We ran r2SCAN on Zr$_2$Co$_6$B [Fm$\bar{3}$m] and found that its G-modulus is 90.6 GPa, its Young modulus is 238 GPa, its transverse contraction ratio is 0.31, its density ρ is 8.54 g/cc, its bulk modulus under hydrostatic loading is 210 GPa and its universal anisotropy is 0.23.
When Y$_3$CoZn [P$\bar{1}$] is calculated with r2SCAN, the G-modulus is 18.7 GPa, the Young modulus is 50.0 GPa, the transverse contraction ratio is 0.34, the density ρ is 5.38 g/cc, the bulk modulus under hydrostatic loading is 49.2 GPa and the universal anisotropy is 2.1.
When Mn$_2$InO$_5$ [Cmcm] is calculated with r2SCAN+U, the G-modulus is 61.2 GPa, the Young modulus is 162 GPa, the transverse contraction ratio is 0.32, the density ρ is 5.28 g/cc, the bulk modulus under hydrostatic loading is 152 GPa and the universal anisotropy is 0.60.
When Zn$_2$WMoO$_6$ [P2$_1$/c] is calculated with r2SCAN+U, the G-modulus is 88.1 GPa, the Young modulus is 232 GPa, the transverse contraction ratio is 0.32, the density ρ is 7.77 g/cc, the bulk modulus under hydrostatic loading is 210 GPa and the universal anisotropy is 0.29.
We ran r2SCAN on CCoNiY₂ [P4/mmm] and found that its G-modulus is 58.6 GPa, its Young modulus is 150 GPa, its transverse contraction ratio is 0.28, its density ρ is 5.93 g/cc, its bulk modulus under hydrostatic loading is 112 GPa and its universal anisotropy is 1.9.
When MgHfAs$_2$ [R$\bar{3}$m] is calculated with r2SCAN, the G-modulus is 50.1 GPa, the Young modulus is 126 GPa, the transverse contraction ratio is 0.25, the density ρ is 7.13 g/cc, the bulk modulus under hydrostatic loading is 85.4 GPa and the universal anisotropy is 0.19.
We ran r2SCAN on Ba$_5$InGe$_2$ [I4/mcm] and found that its G-modulus is 13.5 GPa, its Young modulus is 33.8 GPa, its transverse contraction ratio is 0.25, its density ρ is 4.76 g/cc, its bulk modulus under hydrostatic loading is 22.6 GPa and its universal anisotropy is 0.13.
We ran r2SCAN+rVV10 on CaYBiSe$_4$ [P2/m] and found that its G-modulus is 29.0 GPa, its Young modulus is 71.7 GPa, its transverse contraction ratio is 0.24, its density ρ is 5.47 g/cc, its bulk modulus under hydrostatic loading is 44.5 GPa and its universal anisotropy is 0.69.
We ran r2SCAN+rVV10 on TaMo2Se4S2 [R3m] and found that its G-modulus is 33.7 GPa, its Young modulus is 83.3 GPa, its transverse contraction ratio is 0.24, its density ρ is 6.87 g/cc, its bulk modulus under hydrostatic loading is 40.2 GPa and its universal anisotropy is 4.6.
When CaRh2IrC [P4/mmm] is calculated with r2SCAN, the G-modulus is 87.2 GPa, the Young modulus is 228 GPa, the transverse contraction ratio is 0.31, the density ρ is 10.5 g/cc, the bulk modulus under hydrostatic loading is 196 GPa and the universal anisotropy is 0.37.
When SnP$_2$ [Pa$\bar{3}$] is calculated with r2SCAN, the G-modulus is 41.9 GPa, the Young modulus is 106 GPa, the transverse contraction ratio is 0.27, the density ρ is 4.75 g/cc, the bulk modulus under hydrostatic loading is 76.5 GPa and the universal anisotropy is 0.17.
We ran r2SCAN on LaRu$_3$Si$_2$ [P6/mmm] and found that its G-modulus is 109 GPa, its Young modulus is 273 GPa, its transverse contraction ratio is 0.25, its density ρ is 8.27 g/cc, its bulk modulus under hydrostatic loading is 183 GPa and its universal anisotropy is 0.06.
When La4Rh2Pd [I-42d] is calculated with r2SCAN, the G-modulus is 15.9 GPa, the Young modulus is 43.9 GPa, the transverse contraction ratio is 0.38, the density ρ is 7.74 g/cc, the bulk modulus under hydrostatic loading is 58.7 GPa and the universal anisotropy is 0.82.
We ran r2SCAN on Na3GaF6 [P21/c] and found that its G-modulus is 28.9 GPa, its Young modulus is 73.9 GPa, its transverse contraction ratio is 0.28, its density ρ is 3.48 g/cc, its bulk modulus under hydrostatic loading is 54.7 GPa and its universal anisotropy is 0.30.
When Mg$_2$TaAl$_5$ [I4/mmm] is calculated with r2SCAN, the G-modulus is 47.5 GPa, the Young modulus is 122 GPa, the transverse contraction ratio is 0.28, the density ρ is 4.45 g/cc, the bulk modulus under hydrostatic loading is 91.4 GPa and the universal anisotropy is 1.2.
When ErFe2B2 [I4/mmm] is calculated with r2SCAN, the G-modulus is 101 GPa, the Young modulus is 252 GPa, the transverse contraction ratio is 0.25, the density ρ is 8.80 g/cc, the bulk modulus under hydrostatic loading is 162 GPa and the universal anisotropy is 2.5.
When Na$_2$UO$_4$ [Pbam] is calculated with r2SCAN, the G-modulus is 36.9 GPa, the Young modulus is 93.2 GPa, the transverse contraction ratio is 0.26, the density ρ is 5.97 g/cc, the bulk modulus under hydrostatic loading is 56.2 GPa and the universal anisotropy is 2.0. Experiment gives Na2UO4 (orthorhombic, Fmmm) a density of 5.51 g/cm³.
We ran r2SCAN on PrPtF$_7$ [P2$_1$/c] and found that its G-modulus is 25.7 GPa, its Young modulus is 64.9 GPa, its transverse contraction ratio is 0.26, its density ρ is 5.63 g/cc, its bulk modulus under hydrostatic loading is 42.2 GPa and its universal anisotropy is 3.6.
We ran r2SCAN on Na$_2$AuP [Cmcm] and found that its G-modulus is 17.0 GPa, its Young modulus is 44.0 GPa, its transverse contraction ratio is 0.30, its density ρ is 5.33 g/cc, its bulk modulus under hydrostatic loading is 34.7 GPa and its universal anisotropy is 3.1.
When NiSO$_4$ [Pmn2$_1$] is calculated with r2SCAN+U, the G-modulus is 55.3 GPa, the Young modulus is 139 GPa, the transverse contraction ratio is 0.26, the density ρ is 4.09 g/cc, the bulk modulus under hydrostatic loading is 94.7 GPa and the universal anisotropy is 0.03. Experiment gives NiSO4 (orthorhombic, Cmcm) a density of 4.01 g/cm³ (298 K).
When Sr$_3$CaPt$_2$ [C2/m] is calculated with r2SCAN, the G-modulus is 14.4 GPa, the Young modulus is 36.9 GPa, the transverse contraction ratio is 0.28, the density ρ is 5.54 g/cc, the bulk modulus under hydrostatic loading is 27.8 GPa and the universal anisotropy is 0.66.
When BaRuSn$_3$ [I4mm] is calculated with r2SCAN, the G-modulus is 19.5 GPa, the Young modulus is 53.2 GPa, the transverse contraction ratio is 0.37, the density ρ is 7.34 g/cc, the bulk modulus under hydrostatic loading is 66.1 GPa and the universal anisotropy is 1.6.
We ran r2SCAN on Sc$_2$NiCu [Fm$\bar{3}$m] and found that its G-modulus is 43.0 GPa, its Young modulus is 114 GPa, its transverse contraction ratio is 0.32, its density ρ is 5.42 g/cc, its bulk modulus under hydrostatic loading is 106 GPa and its universal anisotropy is 0.02.
We ran r2SCAN on Fe$_2$RuGa [F$\bar{4}$3m] and found that its G-modulus is 49.4 GPa, its Young modulus is 137 GPa, its transverse contraction ratio is 0.38, its density ρ is 9.17 g/cc, its bulk modulus under hydrostatic loading is 197 GPa and its universal anisotropy is 6.2.
When C$_{18}$H$_{12}$Br$_5$Fe$_2$N$_6$S$_6$ [R3] is calculated with r2SCAN+rVV10, the G-modulus is 5.5 GPa, the Young modulus is 14.5 GPa, the transverse contraction ratio is 0.32, the density ρ is 2.31 g/cc, the bulk modulus under hydrostatic loading is 13.8 GPa and the universal anisotropy is 1.8.
When ScSe [P6$_3$/mmc] is calculated with r2SCAN, the G-modulus is 52.6 GPa, the Young modulus is 131 GPa, the transverse contraction ratio is 0.25, the density ρ is 4.98 g/cc, the bulk modulus under hydrostatic loading is 85.3 GPa and the universal anisotropy is 0.62.
When Ca$_4$Cr$_7$Al$_{51}$ [P$\bar{3}$m1] is calculated with r2SCAN, the G-modulus is 57.2 GPa, the Young modulus is 139 GPa, the transverse contraction ratio is 0.21, the density ρ is 3.07 g/cc, the bulk modulus under hydrostatic loading is 80.9 GPa and the universal anisotropy is 0.02.
We ran r2SCAN on Ti$_3$PtGa$_2$ [P4/mmm] and found that its G-modulus is 86.9 GPa, its Young modulus is 218 GPa, its transverse contraction ratio is 0.25, its density ρ is 8.54 g/cc, its bulk modulus under hydrostatic loading is 146 GPa and its universal anisotropy is 0.57.
When BaSrFe4O8 [P-31m] is calculated with r2SCAN+U, the G-modulus is 34.8 GPa, the Young modulus is 93.0 GPa, the transverse contraction ratio is 0.34, the density ρ is 4.59 g/cc, the bulk modulus under hydrostatic loading is 94.3 GPa and the universal anisotropy is 0.25.
When CrRh4CuGa2 [P4/mmm] is calculated with r2SCAN, the G-modulus is 86.2 GPa, the Young modulus is 228 GPa, the transverse contraction ratio is 0.32, the density ρ is 10.4 g/cc, the bulk modulus under hydrostatic loading is 214 GPa and the universal anisotropy is 1.2.
We ran r2SCAN on HfTiFe$_2$Ir$_2$Al$_2$ [P$\bar{4}$m2] and found that its G-modulus is 136 GPa, its Young modulus is 339 GPa, its transverse contraction ratio is 0.25, its density ρ is 11.7 g/cc, its bulk modulus under hydrostatic loading is 222 GPa and its universal anisotropy is 0.01.
We ran r2SCAN+rVV10 on As$_2$P [Cm] and found that its G-modulus is 21.2 GPa, its Young modulus is 51.6 GPa, its transverse contraction ratio is 0.22, its density ρ is 4.36 g/cc, its bulk modulus under hydrostatic loading is 24.2 GPa and its universal anisotropy is 3.2.